Calculated properties

When the (11-20) surface of AuCu3 (R-3m) (8.1 Å film) is calculated with PBE, the work function Φ is 4.34 eV.
When a neutral Pb monovacancy (next to 4 S and 2 Se) in Pb₅S₄Se (C2/m, #12) (vs. pure elements, 30 atoms/cell) is calculated with PBE (remark: doubtful), the E_f is 1.96 eV.
We ran PBEsol on LiNaSi₄N₆ (Cm, #8) and found that its formation energy from the elements is -1.23 eV atom⁻¹.
We ran LDA on the (11-20) surface of SnGeSTe (R3m) (4.1 Å film) and found that its ionization energy is 5.02 eV.